Calculated properties

A surface Hf atom (bonded to 6 O, and to N of the adsorbate; 1.6 Å below the adsorbate-free surface's top heavy atom) beside the adsorbed product of the step O-Ta(NMe2)4* + H2O → O-Ta(NMe2)3(OH)* + HNMe2 (earlier: Ta(NMe2)5 binds at O-H and loses NMe2 as HNMe2) on HfO2(-111) (monoclinic, hydroxylated, 2.3 terminal OH nm⁻² + 2.3 bridging OH nm⁻²) (adsorbed at a surface density of 0.76 × 10¹⁴ per cm²) was studied in r²SCAN on r²SCAN+rVV10 geometries (remark: the product may have lower forms), where its Bader charge of Hf (ground state) equals 2.61 e and its Bader charge of Hf (with the core hole, counting its charge) equals 2.74 e.